PET-OMat-S (machine-learned potential) gives Mg₂Ru₃In intermetallic (space group Cmmm) a lowest optical phonon frequency at Γ (imaginary shown as negative) of -114.2 cm^-1.

DFT (PBEsol) predicts that Co2SnSi2 (space group P-3m1) has a lowest optical phonon frequency at Γ (imaginary shown as negative) of 102.4 cm^-1.

DFT (PBEsol) predicts that CsHS (cesium hydrosulfide) (space group I4/m) has a lowest optical phonon frequency at Γ (imaginary shown as negative) of 34.99 cm^-1, an average high-frequency dielectric constant of 3.746, a directionally averaged long-wavelength refractive index of 1.935 and a ne − no of -0.062.

r2SCAN meta-GGA predicts that BaO (barium oxide) (space group P6₃/mmc) has a lowest optical phonon frequency at Γ (imaginary shown as negative) of 78.32 cm^-1.